Computed values

At the HSE06 (partly with r²SCAN force constants) + T-matrix and Boltzmann transport level, a substitutional Fe impurity at the C site (Fe<sub>C</sub>) in 3C-carborundum (F-43m) (1 × 10²⁰ defects per cm³ in the +2 charge state, 2 unpaired spins each, iron displaced to an interstitial-like position next to its vacated site, excluding scattering by free carriers) (remark: the same calculation in r2SCAN missed its lab check on dopants that give free carriers; the defect's scattering is probably a little low; leaves out scattering by the defect's spin or reorientation; may not be converged in the phonon mesh; from a small supercell, whose images affect the defect strongly) shows a κ<sub>lat</sub>(200 K) of 280 W/m·K, a κ<sub>lat</sub>(400 K) of 158 W/m·K and a κ<sub>lat</sub>(600 K) of 115 W/m·K.
At the r²SCAN + T-matrix and Boltzmann transport level, an interstitial O atom (O<sub>i</sub>) in c-boron nitride (charge q = 0, n<sub>def</sub> = 1×10²⁰ cm⁻³) (remark: this method missed its lab check) shows a κ<sub>lat</sub>(200 K) of 746 W/m·K, a κ<sub>lat</sub>(400 K) of 343 W/m·K and a κ<sub>lat</sub>(600 K) of 277 W/m·K.
According to PBEsol (partly with r²SCAN force constants) + T-matrix and Boltzmann transport, Mo on Al's site in wurtzite AlN (P63mc) (charge +3, no free-carrier scattering, 1e20 defects/cm³, averaged over directions) (remark: the same calculation in r2SCAN missed its lab check on dopants that give free carriers; the defect's scattering is probably a little low; from a small supercell, whose images affect the defect strongly) has a κ<sub>lat</sub>(200 K) of 152 W/m·K, a κ<sub>lat</sub>(400 K) of 87.5 W/m·K and a κ<sub>lat</sub>(600 K) of 65.0 W/m·K.
At the r²SCAN + T-matrix and Boltzmann transport level, a substitutional Sb impurity at the Ga site (Sb<sub>Ga</sub>) in zinc-blende gallium monoarsenide (charge +2, defect conc. 1E20 cm-3, w/o free-carrier scattering) (remark: this method missed its lab check on dopants that give free carriers; the defect's scattering is probably a little low; the change in the bonds probably reaches beyond the atoms calculated) shows a κ<sub>lat</sub>(200 K) of 48.0 W/m·K, a κ<sub>lat</sub>(400 K) of 24.9 W/m·K and a κ<sub>lat</sub>(600 K) of 16.5 W/m·K.
According to PBEsol (partly with r²SCAN force constants) + T-matrix and Boltzmann transport, Ge on P's site in zinc-blende BP (F-43m) (charge -1, no free-carrier scattering, 1e20 defects/cm³) (remark: the same calculation in r2SCAN missed its lab check on dopants that give free carriers) has a κ<sub>lat</sub>(200 K) of 330 W/m·K, a κ<sub>lat</sub>(400 K) of 147 W/m·K and a κ<sub>lat</sub>(600 K) of 102 W/m·K.
At the HSE06 (partly with r²SCAN force constants) + T-matrix and Boltzmann transport level, a substitutional H impurity at the O site (H<sub>O</sub>) in cassiterite (tin(IV) oxide) (+1 charge state, 1 × 10²⁰ defects per cm³, excluding scattering by free carriers, isotropic average) (remark: the same calculation in r2SCAN missed its lab check on dopants that give free carriers; the defect's scattering is probably a little low) shows a κ<sub>lat</sub>(200 K) of 44.2 W/m·K, a κ<sub>lat</sub>(400 K) of 24.1 W/m·K and a κ<sub>lat</sub>(600 K) of 16.6 W/m·K.
At the HSE06 (partly with r²SCAN force constants) + T-matrix and Boltzmann transport level, a substitutional H impurity at the O site (H<sub>O</sub>) in baddeleyite (zirconium(IV) oxide) (O site with CN = 3, q = +1, defect conc. 1E20/cm3, excl. free-carrier scattering, direction-averaged) (remark: the same calculation in r2SCAN missed its lab check on dopants that give free carriers; the defect's scattering is probably a little low; the host's anharmonic force constants fit less well than usual) shows a κ<sub>lat</sub>(200 K) of 16.9 W/m·K, a κ<sub>lat</sub>(400 K) of 7.92 W/m·K and a κ<sub>lat</sub>(600 K) of 5.48 W/m·K.
At the r²SCAN + T-matrix and Boltzmann transport level, an interstitial Mg atom (Mg<sub>i</sub>) in diamond cubic elemental silicon (Fd-3m) (charge +2, defect conc. 1E20 cm-3, w/o free-carrier scattering) (remark: this method missed its lab check on dopants that give free carriers) shows a κ<sub>lat</sub>(200 K) of 188 W/m·K, a κ<sub>lat</sub>(400 K) of 85.3 W/m·K and a κ<sub>lat</sub>(600 K) of 56.2 W/m·K.